Simulation summary

Crystal & Symmetry & System & Functional & Volume [Å³ per atom] \\
\hline
Hf$_2$ZrSnS$_8$ & P1 & P1 atomic arrangement & rev-vdW-DF2 & 22.5 \\
Pd$_4$ZnO$_8$ & R$\bar{3}$m & - & SevenNet-l3i5 (machine-learned potential) & 12.9 \\
Fe3Cu5 & P2/m & at 16 GPa & EAM (force field) & 10.8 \\
Cd$_6$LaSc & P4/mmm & - & PET-OMAD-S (machine-learned potential) & 22.5 \\
Ca$_2$MgSe$_3$ & Immm & - & r2SCAN & 24.3 \\
Ge4S2SeTe & R3m & R3m order with 10% unlike pairs & PET-MAD-S 1.6 (machine-learned potential) & 23.5 \\
Ta$_4$Ru$_2$NiAl$_9$ & P4mm & (001) biaxial strain, ε = -4.5% & HSE06 & 14.7 \\
Ca$_2$RhZnO$_6$ & C2/m & - & r2SCAN & 11.6 \\